Simulation summary

amorphous Si54H46 at 1.704 g/cm³ | r2SCAN+rVV10 (remark: a learned potential made the glass) | isochoric specific heat capacity from harmonic phonons at 500 K 1.19 J/g·K | isochoric specific heat capacity from harmonic phonons at 600 K 1.26 J/g·K
SiO2–B2O3–ZrO2 glass (81.9 mol% SiO2, 6.4 mol% B2O3, 11.7 mol% ZrO2) | r2SCAN+rVV10 (remark: a learned potential made the glass) | isochoric specific heat capacity from harmonic phonons at 500 K 0.895 J/g·K | isochoric specific heat capacity from harmonic phonons at 600 K 0.954 J/g·K
amorphous Co59Fe31B10 | DFT-r2SCAN (remark: a learned potential made the glass) | isochoric specific heat capacity from harmonic phonons at 100 K 0.231 J/g·K | isochoric specific heat capacity from harmonic phonons at 150 K 0.320 J/g·K | isochoric specific heat capacity from harmonic phonons at 200 K 0.370 J/g·K | isochoric specific heat capacity from harmonic phonons at 250 K 0.399 J/g·K | isochoric specific heat capacity from harmonic phonons at 300 K 0.418 J/g·K | isochoric specific heat capacity from harmonic phonons at 400 K 0.439 J/g·K
(SiO2)0.55(MgO)0.392(Al2O3)0.058 glass | r2SCAN+rVV10 (remark: a learned potential made the glass) | isochoric specific heat capacity from harmonic phonons at 500 K 1.01 J/g·K | isochoric specific heat capacity from harmonic phonons at 600 K 1.07 J/g·K